Ta3Ge in P42/n was studied in r²SCAN, where its Wulff shape elongation equals 1.13, its Wulff shape flatness equals 1, its area fraction of the dominant facet family in the Wulff shape equals 41.2 %, its mean surface energy of the equilibrium morphology equals 2.38 J/m^2, its energy of formation of a 5 nm nanocrystal equals -0.003 eV per atom and its Wulff shape sphericity Ψ equals 0.94.